At the PBEsol (partly with r²SCAN force constants) + T-matrix and Boltzmann transport level, Cl on C's site in 4H-SiC (P63mc) (4H polytype, hexagonal (h) C site, neutral, 1 unpaired electron, 1e20 defects/cm³, 300 K, relaxation-time approximation) (remark: the same calculation in r2SCAN missed its lab check; leaves out scattering by the defect's spin or reorientation; from a small supercell, whose images affect the defect strongly) shows a phonon frequency (below which 50% of the heat is carried) of 2.6 THz and a phonon mean free path (below which 50% of the heat is carried) of 1800 nm. At the r²SCAN ΔSCF on r²SCAN+rVV10 geometries level, a C atom (in C16H40N4Ta, which has no bond to the surface; bonded to N and 3 C) of reacted Ta(NtBu)(NEt2)3 (turned into C16H40N4Ta (with H from the slab, with no bond to the surface)) on β-Si3N4(0001) (6.0 OH/nm², 6.0 NH/nm²) (coverage 0.67 per nm²) (remark: its lab check passed, but had no case like this; the surface is metastable, as it has a lower form; other products may be lower) shows a core-level C 1s binding energy (from the vacuum level of the adsorbate-free surface, calibrated to one measured line) of 291.96 eV. According to r²SCAN ΔSCF, an O atom (neighbours Zn at 2.01 Å (which has 4 O), Zn at 2.01 Å (5 O), In at 2.14 Å (6 O), In at 2.22 Å (6 O); 3.49 Å from the defect) at an O vacancy holding one H (charge +1; as H on metal; the missing O was bonded to 2 In and 2 Zn; nearest metals Zn at 1.9 Å, In at 2.1 Å, In at 2.2 Å, Zn at 2.7 Å and Zn at 3.4 Å) in amorphous In-Zn oxide (In:Zn = 1:2) (remark: not checked against measurements; a learned potential made the glass; includes a lasting rearrangement of the glass; without the cell's charged background, about 0.2 eV higher per unit of positive charge) has a core-level O 1s binding-energy shift (relative to its element's mean in the defect-free film) of -0.24 eV. At the HSE06-D3(BJ)//r²SCAN+rVV10 with a ωB97M-V cluster correction level, the reaction O-Y(MeCp)2* + H2O → O-Y(MeCp)(OH)* + MeCpH (co-reactant's ligand exchange; following O-H* + Y(MeCp)3 → O-Y(MeCp)2* + MeCpH; the grafted Y is bonded to one O and one OH of the surface) on α-cristobalite SiO2(101) with 4.9 single silanols per nm² (1.63 nm² cell) (remark: r2SCAN+rVV10 missed its lab check on barriers) shows an activation barrier (from the adsorbed state) of 1.14 eV, a transition-state energy (relative to the separated reactants) of 0.16 eV and a reverse barrier (from the adsorbed products) of 0.53 eV.